Crystal & Space group & System & Method & Result \\
\hline
Mo2N & I41/amd & Ni migration by the interstitial mechanism & r2SCAN & net Bader charge of the Ni atom in the transition state -0.15 e; μ(Ni) at the transition state 0.0 μB; V$_{rel}$ (saddle point) 14.9 Å^3; shortest Ni-N interatomic distance at the saddle point 2.03 Å; shortest Ni-Mo interatomic distance at the saddle point 2.16 Å \\
gaseous NiCl2(OH2) & - & name: aquadichloronickel & ωB97M-V without VV10//ωB97X-D3(BJ) & permanent electric dipole moment 4.02 D \\